Crystal; Space group; System; Method; Remark; Substitutional energy [eV]
AlB2InP4; Amm2; Sn_{Al} (site 1 of 2), 1 in 4; DFT-PBEsol; -; 1.97
Al2AsInN2; I-4m2; Fe_{In}, 1 in 5; DFT (LDA); -; 0.85
Cu2LiNi; P4/mmm; Ga_{Li}, 1 in 8; DFT-PBEsol; doubtful: it includes the strain energy of another functional's geometry; -1.17
AlB3P2As2; R3m; Se substituting for As (3-fold site), 1 in 8; DFT-PBEsol; doubtful: it includes the strain energy of another functional's geometry; 1.16